First-principles data

At the r2SCAN ΔSCF on r2SCAN+rVV10 geometries level, a surface Zr atom (bonded to 8 O; 1.9 Å below the adsorbate-free surface's top heavy atom) beside intact adsorbed SiMe3(OEt) on hydroxylated monoclinic ZrO2(-111), with 4.5 bridging OH per nm² (coverage 0.75 per nm²) (remark: its lab check passed, but had no case like this; a bond of the surface opens; less sure for a transition metal in a compound) shows a Zr 3d5/2 binding energy shift relative to the substrate peak of 0.16 eV, an initial-state Zr 3d5/2 chemical shift referenced to the substrate signal of 0.13 eV and a Zr 3d5/2 XPS shift due to final-state effects, measured from the substrate's own peak of 0.03 eV.